DFT results

## H–Si(O)–CH2–Si–OCH3 dimers at +0.5% strain
VASP (PBE, half hole) results
Si 2p CLS (left atom): 0.96 eV
Si 2p chemical shift for the right-hand atom: 1.07 eV

## +2% strained surface of H3C–Si–CH2–Si–CH3 dimers
Quantum ESPRESSO (PBE, equivalent core) results
Si 2p CLS (left atom): 0.46 eV
Si 2p chemical shift for the right-hand atom: 0.47 eV

## HO–Si–Si–CH3 dimers at +1.5% strain
VASP (PBE, half hole) results
Si 2p CLS (left atom): 0.90 eV

## Cl–Si(O)–Si–H dimers at +0.5% strain
Quantum ESPRESSO (PBE, equivalent core) results
Si 2p CLS (left atom): 1.23 eV
Si 2p chemical shift for the right-hand atom: 0.02 eV

## Cl–Si–Si–Cl dimers at +1% strain
r²SCAN ΔSCF with a full core hole results
Si 2p CLS (left atom): 0.76 eV
Si 2p chemical shift for the right-hand atom: 0.76 eV